compound, symmetry, method, compression modulus [GPa]
NaScS₂, "P3̄m1, No. 164", PET-OMat-S (machine-learned potential), 51